Fe$_{10}$O$_{11}$F$_{9}$ (No. 6) by r2SCAN+U → number of electrons in occupied 3d states per Fe atom 5.6, occupied Fe 3d band center relative to the valence band maximum -5.50 eV, number of electrons in occupied 2p states per O atom 5.1, occupied O 2p band center relative to the valence band maximum -2.40 eV, number of electrons in occupied 2p states per F atom 5.7, occupied F 2p band center relative to the valence band maximum -4.30 eV
La-Ag-Sn compound LaAgSn$_{2}$ (No. 63) by r2SCAN meta-GGA → free-carrier plasma energy without interband screening 3.44 eV, lowest of the three principal unscreened plasma energies 2.16 eV, lowest-energy plasmon 12.17 eV, plasmonic figure of merit −ε′/ε″ at 633 nm 0.10, solar absorptance α$_{s}$ (opaque) 41 %, daylight transmission at 10 nm thickness 25 %